a film of tetragonal AgInSe2(110) on tetragonal ZnSnAs2(110) was studied in r2SCAN+rVV10, where its work of separation equals 1.22 J/m², its shortest distance across equals 2.51 Å and its interface dipole equals 0.217 eV. F-43m GaP(110) on Pnma YScO3(100) was studied in r2SCAN+rVV10, where its work of separation equals 1.41 J/m², its shortest distance across equals 1.93 Å and its interface dipole equals 1.35 eV. P3121 GeO2(10-10) on Pnma LaGaO3(110) was studied in r2SCAN+rVV10, where its work of separation equals 2.74 J/m², its shortest distance across equals 1.77 Å and its interface dipole equals 3.80 eV. Measurements on In on Al2O3 find a work of adhesion of 0.245 J/m² (liquid metal, at metal's melting point). In(101) deposited on β-gallia-type Al2O3(100) was studied in r2SCAN+rVV10 (remark: this method failed a lab check: a work of adhesion's change between two substrates), where its work of separation equals 0.380 J/m², its work of adhesion (at most twice the metal's surface energy) equals 0.378 J/m² and its contact angle equals 106 degrees. Within r2SCAN+rVV10, a film of rhombohedral Bi2GeTe4(0001) on rhombohedral BaB2O4(11-20) is found to have a work of separation of 0.339 J/m², a shortest distance across of 2.62 Å and an interface dipole of 0.654 eV. Within r2SCAN+rVV10, a film of cubic ScAl3(100) on tetragonal RuO2(110) is found to have a work of separation of 3.85 J/m², a shortest distance across of 1.85 Å and a contact potential of -1.83 eV. a film of hexagonal Ru(10-10) on rhombohedral RbHoS2(10-14), coincidence cell 2 was studied in r2SCAN+rVV10, where its shortest distance across equals 2.35 Å and its interface dipole equals 1.89 eV. the 2D heterostructure HfS2/PdS2 was studied in r2SCAN+rVV10, where its binding energy equals 14.4 meV/Å², its spacing equals 3.23 Å and its interface dipole equals 0.0769 eV. a film of Lu3Si5 on Cd2SeTe(001) was studied in r2SCAN, where its interface energy equals -0.393 J/m². a film of PdSi on SiGe(100) was studied in r2SCAN, where its interface energy equals 1.07 J/m². Within HSE06 + spin-orbit coupling, the GaAs/Zn0.5625Mg0.4375Se interface, strained to Ge (110) (remark: this method failed a lab check: barrier for electrons) is found to have an electron barrier from the first layer into the second of 0.178 eV. cubic GeTe(111) covered by orthorhombic MgTi2O5(001) was studied in r2SCAN+rVV10 with HSE06 band edges, where its valence offset (film less substrate) equals -3.57 eV and its conduction offset (film less substrate) equals 0.600 eV. Within HSE06 + spin-orbit coupling, the AlAs0.5625Sb0.4375/GaAs0.9375Sb0.0625 interface, strained to AlAs0.5625Sb0.4375 (001) is found to have an electron barrier from the first layer into the second of -0.619 eV, a hole barrier from the first layer into the second of -0.339 eV, a calculated first layer's gap of 1.55 eV and a calculated second layer's gap of 0.595 eV. tetragonal Gd2BiO2(101)/orthorhombic BaSi2O5(100) was studied in r2SCAN+rVV10 with HSE06 band edges (remark: this method failed a lab check: a barrier's change between two metals on one substrate; 4f levels left out), where its electron barrier equals 1.69 eV and its hole barrier equals 4.99 eV. Within r2SCAN+rVV10, a film of cubic YPd3(111) on cubic Cu(111), coincidence cell 2 is found to have a work of separation of 3.14 J/m², a shortest distance across of 2.44 Å and a contact potential of -0.785 eV. the 2D heterostructure HgI2/ZrNCl was studied in r2SCAN+rVV10 with HSE06 band edges (remark: this method failed a lab check: barrier for holes), where its hole barrier from the lower sheet into the upper equals -0.935 eV. Within r2SCAN, the (11-20) surface of CdAlBiTe [R3m] is found to have a surface energy of 0.3 J/m2. Within r2SCAN+rVV10 with HSE06 band edges, cubic BN(100) covered by cubic Cu3VSe4(100) is found to have a valence offset (film less substrate) of 0.869 eV and a conduction offset (film less substrate) of -3.23 eV. a film of orthorhombic Ca3GeO(110) on hexagonal MoS2(0001) was studied in r2SCAN+rVV10, where its work of separation equals 0.791 J/m², its shortest distance across equals 2.51 Å and its interface dipole equals -1.87 eV. a film of tetragonal Ti4O5(001) on tetragonal TeO2(101) was studied in r2SCAN+rVV10, where its shortest distance across equals 1.69 Å and its interface dipole equals -2.20 eV. Within r2SCAN+rVV10, a film of monoclinic In2Si2O7(110) on rhombohedral NaErS2(0001) is found to have a work of separation of 0.667 J/m², a shortest distance across of 2.12 Å and an interface dipole of 2.88 eV. monoclinic NbAlO4 [C2/m] was studied in an optimally tuned hybrid with spin-orbit coupling, where its calculated band gap equals 6.0 eV. Within r2SCAN+rVV10, a film of cubic MgIn2S4(100) on trigonal BaSb2O6(10-11), coincidence cell 2 is found to have a work of separation of 0.783 J/m², a shortest distance across of 1.88 Å and an interface dipole of 1.44 eV. Within HSE06 with r2SCAN's spin-orbit shift, LaOBr on ZrS3 is found to have a calculated lower sheet's gap of 2.01 eV and a calculated upper sheet's gap of 5.54 eV. a film of cubic TiN(100) on orthorhombic Te2SO7(010) was studied in r2SCAN+rVV10 (remark: this method failed a lab check: work of separation), where its work of separation equals 0.700 J/m². Within r2SCAN+rVV10, a film of cubic KZnF3(100) on cubic Ge(100) is found to have a work of separation of 0.841 J/m², a shortest distance across of 2.24 Å and an interface dipole of -0.373 eV. a film of tetragonal Nb3Si2(100) on cubic GaN(110) was studied in r2SCAN+rVV10, where its shortest distance across equals 1.86 Å and its interface dipole equals -0.954 eV. a film of tetragonal TaO2(100) on cubic NbIr3(111) was studied in r2SCAN+rVV10, where its work of separation equals 3.10 J/m², its shortest distance across equals 2.03 Å and its contact potential equals -0.497 eV. Within r2SCAN+rVV10, a film of cubic ThP(100) on cubic TiN(100) is found to have a work of separation of 1.39 J/m², a shortest distance across of 2.64 Å and a contact potential of 0.0849 eV. Within r2SCAN+rVV10, Cr(110) deposited on TaN-ended tungsten carbide-type TaN(10−11) is found to have a work of separation of 4.12 J/m², a work of adhesion (at most twice the metal's surface energy) of 4.12 J/m², a contact angle of 71.6 degrees and a spacing of 1.95 Å. a film of hexagonal C(0001) on SnSe(100) (Pnma) was studied in r2SCAN+rVV10 (remark: this method failed a lab check: work of separation), where its work of separation equals 0.334 J/m². tetragonal MgSb2O6(001) covered by monoclinic Zn3Mo2O9(001) was studied in r2SCAN+rVV10 with HSE06 band edges, where its valence offset (film less substrate) equals 0.424 eV and its conduction offset (film less substrate) equals 1.56 eV.